ωB97X-D3(BJ) predicts that gaseous Y(allyl)3⁻ (doublet, anion of: tris(allyl)yttrium) has a shortest Y-C distance (center to ligand) of 2.502 Å, a longest Y-C distance (center to ligand) of 2.629 Å, a smallest allyl-Y-allyl angle of 108 degrees and a largest allyl-Y-allyl angle of 127 degrees.